Cs2Pb2O3 (R-3m) was studied in GAM, where its electron band mass equals 0.28 m₀.
Within DFT-PBEsol, Al$_4$InSb$_2$P$_3$ (Cm) is found to have an electron band mass of 0.35 m₀.
SnMg$_2$SiP$_4$ (I$\bar{4}$) was studied in rVV10, where its electron band mass equals 0.49 m₀.
SbInO$_3$ (Pnma) was studied in DFT (LDA), where its electron band mass equals 0.57 m₀.
Cs3Br2I (P-3m1) was studied in DFT (r2SCAN), where its electron band mass equals 0.38 m₀.
Within DFT-PBEsol, K$_2$H$_2$Te (C2/c) (remark: doubtful) is found to have an electron band mass of 0.47 m₀.
Within DFT (r2SCAN), Fr$_2$HfF$_6$ (francium hafnium fluoride) (P$\bar{3}$m1) is found to have an electron band mass of 0.44 m₀.
Within DFT (r2SCAN), SrO$_3$ (strontium oxide) (Aea2) is found to have an electron band mass of 1.22 m₀.
Within OFR2, AlIn$_4$P$_4$Sb (Imm2) is found to have an electron band mass of 0.06 m₀.
PdPtAgS$_3$ (palladium platinum silver sulfide) (C2/m) was studied in LMBJ (remark: doubtful), where its electron band mass equals 0.37 m₀.
CaBi$_2$O$_6$ (calcium bismuth oxide) (P$\bar{3}$1m) was studied in DFT (r2SCAN), where its electron band mass equals 0.37 m₀.
Ti$_2$Fe$_3$P$_2$ (titanium iron phosphide) (R3m) was studied in WC (remark: doubtful), where its electron band mass equals 1.21 m₀.
Within DFT (LDA), NaScH4 (Cmcm) (remark: doubtful: it relaxed to a cell whose proportions differ from the given one's by over 8%) is found to have an electron band mass of 0.74 m₀.
Within DFT (LDA), Sc$_2$Se$_2$Te (Immm) is found to have an electron band mass of 0.56 m₀.
LiGa3As2Te2 (P-4m2) was studied in HISS (remark: doubtful), where its electron band mass equals 0.19 m₀.
Within hybrid DFT (HSE06), AgIn$_4$AlSe$_8$ (silver indium aluminum selenide) (P$\bar{4}$2m) is found to have an electron band mass of 0.17 m₀.
MgBePb$_2$As$_4$ (magnesium beryllium lead arsenide) (I$\bar{4}$) was studied in hybrid DFT (HSE06), where its electron band mass equals 0.04 m₀.
Sr$_2$SI$_2$ (P$\bar{3}$m1) was studied in r2SCAN+D4, where its electron band mass equals 0.60 m₀.
HfGeN$_2$O (I4mm) was studied in DFT (r2SCAN), where its electron band mass equals 0.20 m₀.
Sc3In3Ga2N8 (P2/m) was studied in GAM, where its electron band mass equals 0.19 m₀.
Within r2SCAN+D4, Al$_2$Ga$_4$P$_3$As$_3$ (P$\bar{4}$m2) is found to have an electron band mass of 0.31 m₀.
Within DFT (r2SCAN), Mg$_2$PbS$_3$ (magnesium lead sulfide) (P$\bar{3}$m1) is found to have an electron band mass of 0.42 m₀.
Within PBEsol+D3(BJ), Sr2AlGa3S4Se4 (Pm) is found to have an electron band mass of 0.49 m₀.
Ti2PtNiGe2 (P-4m2) was studied in DFT (r2SCAN), where its electron band mass equals 0.95 m₀.